Computed values

Within r2SCAN meta-GGA, wurtz-stannite AgCd₂GaS₄ (remark: signs depend on the cell's orientation) is found to have an ions' part of the Pockels coefficient (r33) of 1.59 pm/V, an ions' part of the Pockels coefficient (r23) of -0.88 pm/V, an ions' part of the Pockels coefficient (r13) of -0.87 pm/V, an ions' part of the Pockels coefficient (r42) of -0.74 pm/V and an ions' part of the Pockels coefficient (r51) of -0.73 pm/V.